Within r2SCAN meta-GGA, cubic VN (Fm$\bar{3}$m, cubic) (under [110] uniaxial tensile stress) (remark: in r2SCAN the structure is unstable, or nearly so, even before it's strained) is found to have a true axial stress σ$_t$ under 1% tensile strain of 4.07 GPa, a true axial stress σ$_t$ under 2.5% tensile strain of 9.46 GPa, a true axial stress σ$_t$ under 5% tensile strain of 16.3 GPa, a true axial stress σ$_t$ under 7.5% tensile strain of 19.0 GPa, a true axial stress σ$_t$ under 10% tensile strain of 21.8 GPa and a true axial stress σ$_t$ under 12.5% tensile strain of 26.7 GPa.
Within DFT (PBEsol), an ordered alloy with Fe on 1 of 16 Mo sites in Mo (Im-3m) (neutral Mo15Fe cell of symmetry Pm-3m, in tension along [100], other stresses relaxed) is found to have a true axial stress σ$_t$ under 12% tensile strain of 26.6 GPa, a true axial stress σ$_t$ under 12.5% tensile strain of 26.5 GPa, a true axial stress σ$_t$ under 13.1% tensile strain of 25.9 GPa, a true axial stress σ$_t$ under 13.8% tensile strain of 25.2 GPa and a true axial stress σ$_t$ under 15% tensile strain of 23.5 GPa.
Within DFT (PBEsol), orthorhombic PdSi (Pnma, orthorhombic) (MnP structure with b < a < c, under uniaxial tensile stress in the [100] direction) is found to have a true axial stress σ$_t$ under 1% tensile strain of 1.60 GPa, a true axial stress σ$_t$ under 2.5% tensile strain of 3.31 GPa, a true axial stress σ$_t$ under 5% tensile strain of 5.50 GPa, a true axial stress σ$_t$ under 7.5% tensile strain of 7.46 GPa, a true axial stress σ$_t$ under 10% tensile strain of 8.88 GPa and a true axial stress σ$_t$ under 12.5% tensile strain of 10.5 GPa.
Within RPBE, an ordered substitutional alloy with Re occupying 1/16 of the W sites in W (Im$\bar{3}$m, cubic) (uncharged W$_{15}$Re ordered cell, symmetry Pm-3m, pulled along [100] under uniaxial stress) is found to have a true axial stress σ$_t$ under 1% tensile strain of 3.71 GPa, a true axial stress σ$_t$ under 2.5% tensile strain of 8.73 GPa, a true axial stress σ$_t$ under 5% tensile strain of 16.0 GPa, a true axial stress σ$_t$ under 7.5% tensile strain of 21.8 GPa, a true axial stress σ$_t$ under 10% tensile strain of 25.2 GPa and a true axial stress σ$_t$ under 12.5% tensile strain of 26.3 GPa.
Within RPBE, an ordered substitutional alloy with Cr occupying 1/16 of the Ru sites in Ru (P6$_3$/mmc, hexagonal) (cell formula Ru$_{15}$Cr, SG P$\bar{6}$m2, charge 0, tensile axis [0001], other σ$_{ij}$ = 0) is found to have a true axial stress σ$_t$ under 12.5% tensile strain of 35.2 GPa, a true axial stress σ$_t$ under 13.8% tensile strain of 34.4 GPa and a true axial stress σ$_t$ under 15% tensile strain of 33.6 GPa.
Within RPBE, cubic GaSb (F$\bar{4}$3m, cubic) (under uniaxial strain perpendicular to (111), in-plane lattice parameters fixed) is found to have a true axial stress σ$_t$ under 16.5% tensile strain of 6.83 GPa and a true axial stress σ$_t$ under 18% tensile strain of 6.43 GPa.
AlAs (F-43m) (under a constant hydrostatic tension of 2 GPa, in tension along [100], other stresses relaxed, stress and strain counted from the hydrostatic state) was studied in DFT (PBEsol), where its true axial stress σ$_t$ under 15% tensile strain equals 12.5 GPa, its true axial stress σ$_t$ under 17.5% tensile strain equals 14.5 GPa, its true axial stress σ$_t$ under 20% tensile strain equals 16.3 GPa, its true axial stress σ$_t$ under 22.5% tensile strain equals 17.9 GPa, its true axial stress σ$_t$ under 25% tensile strain equals 19.2 GPa and its true axial stress σ$_t$ under 27.5% tensile strain equals 20.1 GPa.
Within r2SCAN meta-GGA, cubic TaKO$_3$ (Pm$\bar{3}$m, cubic) (cubic perovskite, uniaxial tension along [110], lateral stresses relaxed) (remark: run without spin, though a magnetic state lies lower at the highest stress; past the first instability in r2SCAN) is found to have a true axial stress σ$_t$ under 30% tensile strain of 59.7 GPa, a true axial stress σ$_t$ under 32.5% tensile strain of 61.1 GPa, a true axial stress σ$_t$ under 35% tensile strain of 62.1 GPa, a true axial stress σ$_t$ under 37.5% tensile strain of 62.5 GPa, a true axial stress σ$_t$ under 40% tensile strain of 62.0 GPa and a true axial stress σ$_t$ under 42.5% tensile strain of 61.5 GPa.
Within RPBE, cubic Ag (Fm$\bar{3}$m, cubic) (under [211] uniaxial tensile stress) (remark: past the first instability in r2SCAN) is found to have a true axial stress σ$_t$ under 10% tensile strain of 4.58 GPa, a true axial stress σ$_t$ under 12.5% tensile strain of 5.07 GPa, a true axial stress σ$_t$ under 15% tensile strain of 5.35 GPa, a true axial stress σ$_t$ under 17.5% tensile strain of 5.40 GPa, a true axial stress σ$_t$ under 20% tensile strain of 5.33 GPa and a true axial stress σ$_t$ under 22.5% tensile strain of 5.14 GPa.
orthorhombic Si$_2$N$_2$O (Cmc2$_1$, orthorhombic) (sinoite, cell setting a > b > c, stretched along [100] with the remaining stresses relaxed) was studied in r2SCAN meta-GGA, where its true axial stress σ$_t$ under 15% tensile strain equals 43.8 GPa, its true axial stress σ$_t$ under 17.5% tensile strain equals 50.2 GPa, its true axial stress σ$_t$ under 20% tensile strain equals 56.0 GPa, its true axial stress σ$_t$ under 22.5% tensile strain equals 61.1 GPa, its true axial stress σ$_t$ under 25% tensile strain equals 65.5 GPa and its true axial stress σ$_t$ under 27.5% tensile strain equals 69.1 GPa.
BP (F-43m) (in tension along [110], other stresses relaxed) was studied in RPBE (remark: past the first instability in r2SCAN), where its true axial stress σ$_t$ under 22.5% tensile strain equals 39.9 GPa, its true axial stress σ$_t$ under 25% tensile strain equals 40.4 GPa, its true axial stress σ$_t$ under 27.5% tensile strain equals 40.5 GPa, its true axial stress σ$_t$ under 30% tensile strain equals 40.2 GPa and its true axial stress σ$_t$ under 32.5% tensile strain equals 39.4 GPa.
Within RPBE, an ordered substitutional alloy with Cr occupying 1/8 of the Ti sites in TiN (Fm$\bar{3}$m, cubic) (neutral Ti7CrN8 cell of symmetry Fm-3m, in tension along [100], other stresses relaxed) is found to have a true axial stress σ$_t$ under 15% tensile strain of 23.1 GPa, a true axial stress σ$_t$ under 17.5% tensile strain of 23.5 GPa, a true axial stress σ$_t$ under 20% tensile strain of 23.5 GPa and a true axial stress σ$_t$ under 22.5% tensile strain of 22.9 GPa.
cubic TaC (Fm$\bar{3}$m, cubic) (under [111] uniaxial tensile stress) was studied in RPBE (remark: past the first instability in r2SCAN), where its true axial stress σ$_t$ under 12.5% tensile strain equals 47.8 GPa, its true axial stress σ$_t$ under 15% tensile strain equals 55.3 GPa, its true axial stress σ$_t$ under 17.5% tensile strain equals 61.7 GPa, its true axial stress σ$_t$ under 20% tensile strain equals 67.3 GPa, its true axial stress σ$_t$ under 22.5% tensile strain equals 72.2 GPa and its true axial stress σ$_t$ under 25% tensile strain equals 76.0 GPa.
tetragonal SiO$_2$ (P4$_1$2$_1$2, tetragonal) (low cristobalite, [110] uniaxial tensile loading, transverse and shear stresses relaxed) was studied in DFT (PBEsol) (remark: past the first instability in r2SCAN), where its true axial stress σ$_t$ under 17.5% tensile strain equals 13.0 GPa, its true axial stress σ$_t$ under 20% tensile strain equals 16.2 GPa, its true axial stress σ$_t$ under 22.5% tensile strain equals 19.7 GPa, its true axial stress σ$_t$ under 25% tensile strain equals 23.4 GPa, its true axial stress σ$_t$ under 27.5% tensile strain equals 27.2 GPa and its true axial stress σ$_t$ under 30% tensile strain equals 31.1 GPa.
Sb2Te3 (R-3m) (tetradymite structure, in tension along [0001], other stresses relaxed) was studied in rev-vdW-DF2, where its true axial stress σ$_t$ under 10% tensile strain equals 1.22 GPa, its true axial stress σ$_t$ under 11% tensile strain equals 1.26 GPa, its true axial stress σ$_t$ under 11.6% tensile strain equals 1.25 GPa, its true axial stress σ$_t$ under 12.5% tensile strain equals 1.25 GPa and its true axial stress σ$_t$ under 15% tensile strain equals 1.18 GPa.
Within DFT (PBEsol), cubic AlCo (Pm$\bar{3}$m, cubic) (under uniaxial strain perpendicular to (100), in-plane lattice parameters fixed) is found to have a true axial stress σ$_t$ under 1.2% tensile strain of 3.38 GPa, a true axial stress σ$_t$ under 3% tensile strain of 7.69 GPa, a true axial stress σ$_t$ under 6% tensile strain of 13.5 GPa, a true axial stress σ$_t$ under 9% tensile strain of 18.3 GPa, a true axial stress σ$_t$ under 12% tensile strain of 22.2 GPa and a true axial stress σ$_t$ under 15% tensile strain of 25.1 GPa.